DFT results

| compound | symmetry | case | method | volume per atom [A^3/atom] |
|---|---|---|---|---|
| Ba3Bi2Ca3H3Sb | R32, rhombohedral | at 4 gigapascals | hybrid DFT (HSE06) | 26 |
| HgSeTe3Zn3 | Pmm2, orthorhombic | - | DFT (r2SCAN) | 29 |